DFT results

Sr₂FeOsO₆ (space group No. 123), P4/mmm order with 67% unlike pairs by DFT-PBE (remark: doubtful: the reference from which the result counts may be unsound) → energy difference ΔE with respect to the Fm-3m ordered configuration -96.12 meV/atom
LiAg2Al (space group P4/mmm), P4/mmm order with 67% unlike pairs by DFT (LDA) (remark: doubtful: it includes the strain energy of another functional's geometry) → energy difference ΔE with respect to the Fm-3m ordered configuration 17.66 meV/atom
SrPbTi₂O₆ (space group No. 123), P4/mmm order with 67% unlike pairs by WC (remark: doubtful: it includes the strain energy of another functional's geometry) → energy difference ΔE with respect to the Fm-3m ordered configuration 0.649 meV/atom
ScPb₂SbO₆ (space group No. 123), P4/mmm order with 67% unlike pairs by DFT-r2SCAN → energy difference ΔE with respect to the Fm-3m ordered configuration 41.33 meV/atom
Ni₂MnIn (space group No. 221) by DFT-PBEsol (remark: doubtful: it includes the strain energy of another functional's geometry) → energy difference ΔE with respect to the Fm-3m ordered configuration 14.36 meV/atom
Cs₂LiSbCl₆ (space group No. 123), P4/mmm order with 33% unlike pairs by PBE+D3 → energy difference ΔE with respect to the Fm-3m ordered configuration 75.93 meV/atom
Cs2AgYF6 (space group P4/mmm), P4/mmm order with 67% unlike pairs by PET-OMAD-S (machine-learned potential) → energy difference ΔE with respect to the Fm-3m ordered configuration 30.08 meV/atom
Sr2ZrTiO6 (space group P4/mmm), P4/mmm order with 33% unlike pairs by PET-OMat-S+D3(BJ) (machine-learned potential) → energy difference ΔE with respect to the Fm-3m ordered configuration 19.29 meV/atom
Cs₂AgSbBr₆ (space group No. 123), P4/mmm order with 33% unlike pairs by PET-MAD-S 1.6 (machine-learned potential) → energy difference ΔE with respect to the Fm-3m ordered configuration 32.98 meV/atom
Cs₂HgSe (space group No. 221) by DFT-PBEsol → energy difference ΔE with respect to the Fm-3m ordered configuration 70.83 meV/atom
BaSrHf₂O₆ (space group No. 123), P4/mmm order with 33% unlike pairs by MACE-MPA-0 (machine-learned potential) → energy difference ΔE with respect to the Fm-3m ordered configuration -3.259 meV/atom
ScHfCo₂ (space group No. 123), P4/mmm order with 33% unlike pairs by PET-OMat-S (machine-learned potential) → energy difference ΔE with respect to the Fm-3m ordered configuration -10.39 meV/atom
BaCaTi2O6 (space group P4/mmm), P4/mmm order with 67% unlike pairs by DFT-PBE (remark: doubtful: it includes the strain energy of another functional's geometry) → energy difference ΔE with respect to the Fm-3m ordered configuration -6.846 meV/atom
Cs2NaBiI6 (space group P4/mmm), P4/mmm order with 33% unlike pairs by DFT-HSE06 (remark: doubtful: it includes the strain energy of another functional's geometry) → energy difference ΔE with respect to the Fm-3m ordered configuration 128.2 meV/atom
Cs₂AgYBr₆ (space group No. 123), P4/mmm order with 67% unlike pairs by B3LYP (remark: doubtful: it includes the strain energy of another functional's geometry) → energy difference ΔE with respect to the Fm-3m ordered configuration 32.18 meV/atom
Ba₂YNbO₆ (space group No. 123), P4/mmm order with 67% unlike pairs by revPBE → energy difference ΔE with respect to the Fm-3m ordered configuration 35.84 meV/atom
Cs₂NaLaCl₆ (space group No. 123), P4/mmm order with 33% unlike pairs by PET-OMAD-S+D3(BJ) (machine-learned potential) → energy difference ΔE with respect to the Fm-3m ordered configuration 56.66 meV/atom
Sr₂TiSnO₆ (space group No. 123), P4/mmm order with 33% unlike pairs by rev-vdW-DF2 (remark: doubtful: it includes the strain energy of another functional's geometry) → energy difference ΔE with respect to the Fm-3m ordered configuration 14.76 meV/atom
Pb2HfNbO6 (space group P4/mmm), P4/mmm order with 33% unlike pairs by AM05 (remark: doubtful: it includes the strain energy of another functional's geometry) → energy difference ΔE with respect to the Fm-3m ordered configuration -4.532 meV/atom
Cs₂NaSbCl₆ (space group No. 123), P4/mmm order with 67% unlike pairs by HSEsol (remark: doubtful: it includes the strain energy of another functional's geometry) → energy difference ΔE with respect to the Fm-3m ordered configuration 65.14 meV/atom
BaSrTi2O6 (space group P4/mmm), P4/mmm order with 33% unlike pairs by HSEsol (remark: doubtful: it includes the strain energy of another functional's geometry) → energy difference ΔE with respect to the Fm-3m ordered configuration -7.336 meV/atom
Ca₆SnGeO₂ (space group No. 123), P4/mmm order with 33% unlike pairs by DFT-r2SCAN (remark: doubtful: it includes the strain energy of another functional's geometry) → energy difference ΔE with respect to the Fm-3m ordered configuration -3.625 meV/atom
Sr₂TiMnO₆ (space group No. 123), P4/mmm order with 67% unlike pairs by DFT-PBE (remark: doubtful: it includes the strain energy of another functional's geometry) → energy difference ΔE with respect to the Fm-3m ordered configuration 12.86 meV/atom
Pb₂TiSnO₆ (space group No. 123), P4/mmm order with 33% unlike pairs by DFT-PBE → energy difference ΔE with respect to the Fm-3m ordered configuration 11.99 meV/atom